First-principles data

Calculations on MnFeGa [Pnma] with r2SCAN yield a plasma energy of 3.15 eV, a √⟨v_F²⟩ of 3.18 ×10⁵ m/s, a λ × ρ0 of 16.9 ×10⁻¹⁶ Ω m², an ωp,min of 2.17 eV, a plasma frequency along the direction where it is highest of 4.45 eV and a ρλ product along the best axis of 8.73 ×10⁻¹⁶ Ω m².
Calculations on NaYTe4O10 [P42/nbc] with HSE06 yield a theoretical electronic band gap of 4.50 eV.
Calculations on NaLi2CoF6 [P1] with r2SCAN+U yield an electron density-of-states effective mass of 36 m0, an effective density of states in the conduction band at 300 K of 5.5e+21 cm⁻³, a separation between the lowest conduction band and the next one of the same spin of 0.02 eV, a mh of 24 m0, a density-of-states mass md* for holes of 16 m0 and a NV (300 K) of 1.7e+21 cm⁻³.
Calculations on Sc6Zn2CN [Fm-3m] with r2SCAN yield an EFG tensor eigenvalue Vzz for N of 0.00 ×10²¹ V/m².
Calculations on KSrScSi2O7 [P21/c] with r2SCAN shifted to the HSE06 gap yield a zero-frequency electronic refractive index of 1.70, an ε∞ of 2.90, a RI at 589 nm of 1.72, a long-wavelength refractive-index anisotropy of 0.030, a birefringence at 589 nm of 0.032 and an Abbe's number of 57.
Calculations on CuMgRhO4 [Imma] with r2SCAN yield an elastic constant C11 of 256 GPa, an elastic constant C12 of 113 GPa, an elastic constant C13 of 148 GPa, an elastic constant C22 of 289 GPa, an elastic constant C23 of 151 GPa and an elastic constant C33 of 217 GPa.
Calculations on Y2Pd9Cu [P4/mmm] with r2SCAN yield a magnetic moment of 0.03 μB/atom.
Calculations on Zr(PO4)F [C2/c] with r2SCAN yield a bulk-to-shear modulus ratio of 1.43, a longitudinal acoustic velocity of 5.62 km/s, a S-wave velocity VS of 3.38 km/s, an average acoustic velocity of 3.74 km/s, a characteristic Debye temperature Θ of 463 K and a glass limit of κ_lat of 1.2 W m⁻¹ K⁻¹.
With r2SCAN, we obtain for PdCu2Zn8 [Imm2] a cell volume per atom of 13.8 Å^3/atom.
Calculations on SrAg(CO3)2 [C2/c] with r2SCAN yield a hole effective mass mh* at 6° from the (001) normal of 1.5 m0, a m*h,b of 3.1 m0 and a hole band mass in a direction inclined at 6° to [100] of 26 m0.
With r2SCAN+U, we obtain for KPu2F6 [I4/mmm] a N(EF) of 0.69 per eV per atom.
Calculations on K2Y2HfTe6 [C2/m] with r2SCAN+rVV10 yield an average partial charge on potassium by Bader partitioning of 0.80 e, an average partial charge on yttrium by Bader partitioning of 1.86 e, an average partial charge on hafnium by Bader partitioning of 1.92 e and an average partial charge on tellurium by Bader partitioning of -1.21 e.